Simulation summary

ordered Sn₀.₅Si₀.₅O₂ in P2₁, No. 4, +1% biaxial strain in the (010) plane by PBE => CBM effective mass 0.54 mₑ
MoWS₃Se in P3m1, No. 156, +1% biaxial strain in the (0001) plane by MACE-MPA-0+D3(BJ) (machine-learned potential) => E_strain 3.287 meV/atom, ⟨σ∥⟩ (tension positive) 2.808 GPa
Al4PSb2As in Pmm2 by PET-MAD-S 1.6 (machine-learned potential) => mean atomic volume 25.4 Å³/atom
SnMo₃S₈, atomically thin sheet by vdW-DF-C09 (remark: doubtful) => work function 5.81 eV